[LDA] SnSiBi2Te6 (P31m, #157) (remark: doubtful: the gap is so narrow that the bands may be inverted): hole effective mass mh* harmonically averaged over directions = 0.216 m₀
[revTPSS] Mg4SiGeO8 (F-43m): hole effective mass mh* harmonically averaged over directions = 2.088 m₀, alloy formation enthalpy from the Fd-3m parent compounds Mg2SiO4 and Mg2GeO4 = 4.544 meV per atom
[r2SCAN] Ga2TeSe (P63mc), sheet, 3 layers: hole effective mass mh* harmonically averaged over directions = 0.205 m₀
[r2SCAN+D4] Ca4O3F2 (C2/m) (remark: doubtful): hole effective mass mh* harmonically averaged over directions = 1.704 m₀
[r2SCAN] BeZnS2 (beryllium zinc sulfide) (Cm, #8): hole effective mass mh* harmonically averaged over directions = 0.500 m₀
[HLE17] SrAl2Ge2O8 (P-3, #147) (remark: doubtful): hole effective mass mh* harmonically averaged over directions = 7.820 m₀
[r2SCAN] CsK3H4S2Se2 (P1): hole effective mass mh* harmonically averaged over directions = 1.094 m₀, median photon energy hν for optical transitions = 8.257 eV, alloy formation enthalpy from the P-1 parent compounds Cs2H2SSe and K2H2SSe = 16.18 meV per atom
[r2SCAN] CoPTe (Pca2_1, #29): hole effective mass mh* harmonically averaged over directions = 0.335 m₀